orthorhombic NbRuO4 [Cmmm] / r2SCAN / mass per unit volume 6.386 g/cm³ / average nearest-neighbour interatomic distance 1.999 Å / lattice parameter along the a axis 6.505 Å / cell length b 6.604 Å / c 3.123 Å / avg. NN distance at the Nb site (6 neighbors) 2.005 Å
half-Heusler TiPtGe / PBEsol / volume per atom 17.3 Å3/atom
trigonal CsKBaMnBr6 [P3m1] / LDA / largest atomic spin magnetic moment 4.268 μB
TaNbP4 [P1] / HSE06 / computed band gap Eg 0.00 eV
orthorhombic HfNbFe [Imma], constrained to the TaNbFe lattice / AM05 / computed band gap Eg 0.00 eV
BaAcGaO4 [I4mm] / MACE-MPA-0 (machine-learned potential) / softest optical mode frequency at q = 0 (negative if unstable) 75.34 cm-1
Li2CaSi [F-43m] / PBEsol / heat of formation -0.28 eV/atom
tetragonal NbAg2Au [I4/mmm] / HSE06 / volume per atom 17.2 Å3/atom
trigonal LaAl2C2 [P-3m1] / r2SCAN+D3(BJ) / electronic density of states near the Fermi level (within about 0.2 eV) 0.234 states/eV per atom
orthorhombic ordered Rb0.5Na0.5H [Amm2] / r2SCAN+D4 / one-third of the trace of the high-frequency dielectric tensor 2.819 / n_avg (long-wavelength limit, mean over directions) 1.679
hexagonal Zr2TaB6 [P6/mmm] / PBEsol / softest optical mode frequency at q = 0 (negative if unstable) 195.2 cm-1 / 300 K lattice-scattering resistivity in the basal plane 5.582 μΩ cm / phonon-limited resistivity along the c axis at room temperature 6.042 μΩ cm / e-ph coupling constant 0.304 / electron mean free path λ (300 K) 18.75 nm
tetragonal HfTaNbAu [I4/mmm] / LDA / computed band gap Eg 0.00 eV
ZnAlAsS [R3m], -2.4% biaxial strain in the (0001) plane / MS-B86bl / strain energy per atom 12.43 meV atom⁻¹ / half-trace of the in-plane stress tensor (compression negative) -4.052 GPa
Ta3In [P4/mmm] / optB88-vdW / electronic density of states near the Fermi level (within about 0.2 eV) 0.580 states/eV per atom / mean magnitude of the group velocity on the Fermi surface 3.553 10⁵ m/s / G_Hill 71.39 GPa / Young's modulus (Voigt–Reuss–Hill average) 185.7 GPa / stiffness matrix element C11 234.5 GPa / stiffness matrix element C12 140.7 GPa
orthorhombic YLuZrP3 [Cmcm] / PBEsol (remark: doubtful: it relaxed to a cell whose proportions differ from the given one's by over 8%) / heat of formation -1.57 eV/atom
trigonal BaLaZn2Sb2 [P-3m1] / PBEsol / heat of formation -0.71 eV/atom